* Mn3FeBC3 [Pm]: r2SCAN B–neighbour distance averaged over the 2 closest atoms 1.636 angstrom, C–neighbour distance averaged over the 2 closest atoms 1.833 angstrom